First-principles data

According to RPBE//rev-vdW-DF2, Al(N(CH3)2)2Cl adsorbed on Al/Cu-terminated η2-CuAl(001) (axes b < c < a) (remark: the same calculation in rev-vdW-DF2 missed its lab check on binding energies) has a harmonic free energy of adsorption at 10 Pa (200 °C) of 0.01 eV, a harmonic free energy of adsorption at 10 Pa (300 °C) of 0.34 eV and a harmonic free energy of adsorption at 10 Pa (400 °C) of 0.66 eV.
At the RPBE//rev-vdW-DF2 level, Al(CH₃)BrCl adsorbate on D0₂₃-type ZrAl₃(110), Al termination (remark: the same calculation in rev-vdW-DF2 missed its lab check on binding energies) shows a harmonic free energy of adsorption at 10 Pa (200 °C) of 0.19 eV, a harmonic free energy of adsorption at 10 Pa (300 °C) of 0.46 eV and a harmonic free energy of adsorption at 10 Pa (400 °C) of 0.72 eV.
According to RPBE//rev-vdW-DF2, AlH(N(CH₃)₂)2/Al-terminated Ni₂Al₃(10-11) (remark: the same calculation in rev-vdW-DF2 missed its lab check on binding energies) has a harmonic free energy of adsorption at 10 Pa (200 °C) of -0.26 eV, a harmonic free energy of adsorption at 10 Pa (300 °C) of 0.06 eV and a harmonic free energy of adsorption at 10 Pa (400 °C) of 0.38 eV.
According to rev-vdW-DF2, cyclo[C(CH2)CHCHCHCH] adsorbed on Si-terminated ZrSi2(021) (axes c < a < b) (remark: this method missed its lab check on binding energies) has a harmonic free energy of adsorption at 10 Pa (200 °C) of -0.97 eV, a harmonic free energy of adsorption at 10 Pa (300 °C) of -0.69 eV and a harmonic free energy of adsorption at 10 Pa (400 °C) of -0.42 eV.
At the r2SCAN+rVV10//rev-vdW-DF2 level, cyclo[CH2CH2CH2CH2CH2CH2CHCH] adsorbed on Al/Cu-terminated θ-CuAl2(101) (remark: the same calculation in rev-vdW-DF2 missed its lab check on binding energies) shows a harmonic free energy of adsorption at 10 Pa (200 °C) of 0.47 eV, a harmonic free energy of adsorption at 10 Pa (300 °C) of 0.73 eV and a harmonic free energy of adsorption at 10 Pa (400 °C) of 0.98 eV.
According to RPBE//rev-vdW-DF2, AlF₃(ads) on NiAl(100) with Al termination (remark: the same calculation in rev-vdW-DF2 missed its lab check on binding energies) has a harmonic free energy of adsorption at 10 Pa (200 °C) of -0.82 eV, a harmonic free energy of adsorption at 10 Pa (300 °C) of -0.57 eV and a harmonic free energy of adsorption at 10 Pa (400 °C) of -0.32 eV.
According to optB88-vdW//rev-vdW-DF2, the BHF₂ adsorbate on Rh(100) (remark: the same calculation in rev-vdW-DF2 missed its lab check on binding energies; some starts fell apart, so it may be short-lived) has a harmonic free energy of adsorption at 10 Pa (200 °C) of 0.87 eV, a harmonic free energy of adsorption at 10 Pa (300 °C) of 1.06 eV and a harmonic free energy of adsorption at 10 Pa (400 °C) of 1.25 eV.
At the optB88-vdW//rev-vdW-DF2 level, Ti(N(CH₃)₂)2Cl₂ adsorbed at the Si/Ti-terminated (0001) facet of Ti₅Si₃ (remark: the same calculation in rev-vdW-DF2 missed its lab check on binding energies) shows a harmonic free energy of adsorption at 10 Pa (200 °C) of -1.76 eV, a harmonic free energy of adsorption at 10 Pa (300 °C) of -1.41 eV and a harmonic free energy of adsorption at 10 Pa (400 °C) of -1.07 eV.
At the optB88-vdW//rev-vdW-DF2 level, Al(N(CH₃)₂)Cl₂ adsorbed on Al/Ru-terminated RuAl(110) (remark: the same calculation in rev-vdW-DF2 missed its lab check on binding energies) shows a harmonic free energy of adsorption at 10 Pa (200 °C) of -1.26 eV, a harmonic free energy of adsorption at 10 Pa (300 °C) of -0.96 eV and a harmonic free energy of adsorption at 10 Pa (400 °C) of -0.67 eV.
At the rev-vdW-DF2 level, SiBr₃Cl(ads) on HfSi(210) (Si-term., b < c < a) (remark: this method missed its lab check on binding energies) shows a harmonic free energy of adsorption at 10 Pa (200 °C) of 0.42 eV, a harmonic free energy of adsorption at 10 Pa (300 °C) of 0.68 eV and a harmonic free energy of adsorption at 10 Pa (400 °C) of 0.93 eV.